{"formula": "gaseous YPhCl2", "case": "name: dichloro(phenyl)yttrium", "xc": "ωB97M-V//ωB97X-D3(BJ)", "Y 5s character of the excess-electron orbital in the rearranged anion [%]": 42, "Y 4d character of the excess-electron orbital in the rearranged anion [%]": 33, "part of the additional electron's orbital in the structurally rearranged anion not attributable to the isolated atoms' occupied shells [%]": 22, "spatial extent (rms radius) of the excess-electron orbital in the anion at its rearranged geometry [angstrom]": 2.2}